Task: estimate the r2SCAN with HSE06 band edges result for Dy on the Zn site in Zn3BeSe4 [I-42m, no. 121] (site 2a at 0 0 0, in the growth that favours it most) (remark: further charges may be stable).
Answer: formation energy with Fermi level at valence band top (charge +1) -0.09 eV, formation energy with Fermi level at valence band top (charge -1) 5.46 eV, formation energy with Fermi level at valence band top (charge -2) 9.17 eV and formation energy with Fermi level at valence band top (charge -3) 12.17 eV

Q: What does r2SCAN+rVV10 give for CdPoI [C2/m, no. 12]?
A: The energy above hull is 27 meV/atom, the cohesive energy is 2.18 eV/atom, the density is 6.45 g/cm³ and the formation energy with spin-orbit coupling is -0.383 eV/atom.

Q: What does r2SCAN give for the (110) surface of CrTa2O6 [P42/mnm] (ending in 3 O over Cr2Ta4O6)?
A: The outer atoms move out from slab middle (O) is -0.02 Å.

Q: What does HSE06 give for a (001) slab of BaHf2O5 [C2/m, no. 12] (terminated by a half-occupied layer of Ba over O, from the bulk band edges)?
A: The ionization energy is 4.8 eV.